r2SCAN ΔSCF on r2SCAN+rVV10 geometries gives a C atom (in C5HF6O2, which has no bond to the surface; bonded to O and 2 C; one of 2 alike) of reacted hexafluoroacetylacetone (enol) (split into C5HF6O2 (with no bond to the surface) and H (on O)) on hydroxylated α-Al2O3(0001) surface with 15.3 bridging OH groups per nm² (coverage 0.73 × 10¹⁴ cm⁻²) (remark: not checked against measurements; other products may be lower) an initial-state part of the C 1s shift (relative to C bonded to O and 2 C in gaseous Hhfac, a mean over 2 such atoms) of -1.81 eV.
r2SCAN ΔSCF on r2SCAN+rVV10 geometries gives a C atom (bonded to H, N and 2 C; one of 2 alike) of intact adsorbed SiH3(NiPr2) on clean, distorted cubic TaN(100) surface (coverage 0.65 × 10¹⁴ cm⁻²) (remark: not checked against measurements; the thin slab distorts; the surface is metastable, as it has a lower form; the slab is probably too thin, so it may be 0.4 eV off; at best metastable, as a reacted form is lower) an initial-state part of the C 1s shift (relative to C bonded to H, N and 2 C in gaseous SiH3(NiPr2), after adding the adsorbate-free surface's work function) of 0.24 eV.
r2SCAN ΔSCF gives C on O's site next to Ta on Zr's site in monoclinic ZrO2 (P21/c) (charge -1, on the O site with 4 Zr at 2.15 to 2.27 Å, atom: C with 1 Ta at 1.98 Å and 3 Zr at 2.18 to 2.24 Å, part of the defect) (remark: such values missed their lab check) an initial-state term of ΔEB(C 1s) (reference: interstitial C, defect charge +4) of -9.86 eV.
r2SCAN ΔSCF on r2SCAN+rVV10 geometries gives a C atom (in C4H10AlO; bonded to 3 H and Al) of the adsorbed product of the step AlMe2(OiPr) → AlMe(OiPr)* + Me* on clean Al(111) (coverage 0.91 × 10¹⁴ cm⁻²) (remark: not checked against measurements; the product may have lower forms) an initial-state part of the C 1s shift (relative to C bonded to 3 H and Al in gaseous AlMe2(OiPr), after adding the adsorbate-free surface's work function) of 0.58 eV.
r2SCAN ΔSCF on r2SCAN+rVV10 geometries predicts that a C atom (in C4H12NSi; bonded to 3 H and N; one of 2 alike) of the adsorbed product of the step SiMe2(NMe2)2 → SiMe2(NMe2)* + NMe2* on bare (100) face of TiN (coverage 0.86 × 10¹⁴ cm⁻²) (remark: not checked against measurements; the product may have lower forms) has an initial-state part of the C 1s shift (relative to C bonded to 3 H and N in gaseous SiMe2(NMe2)2, after adding the adsorbate-free surface's work function) of 0.12 eV.